{"formula": "Ca2O3Sc(112)", "sg": "#71", "xc": "r²SCAN+rVV10", "surface energy [J/m²]": 1.05}